First-principles data

With LDA on r2SCAN+rVV10 geometries, we obtain for a (10-10) slab in vacuum with 6 cation layers cleaved from bulk wurtzite AlN (space group P6_3mc) (1 Sc (on Al) per 92 Å² 3×2 cell, clean faces, dopants in the first cation layer) (remark: not checked against measurements) a solution energy (taking up rock-salt ScN and giving off wurtzite AlN) of 0.244 eV per Sc and a ΔE_vac(doped) − ΔE_vac(undoped) with ΔE_vac taken as dopant-side face minus far face of -0.54 eV.